Calculated properties

PBE+D3(BJ) run on monoclinic AlInGa₂Sb₂As₂ in Pm, No. 6 (remark: doubtful: it includes the strain energy of another functional's geometry) finished: energy of mixing ΔE_mix (reference states: AlInGa₂Sb₄ and AlInGa₂As₄, both in space group Pm) = 22.88 meV per atom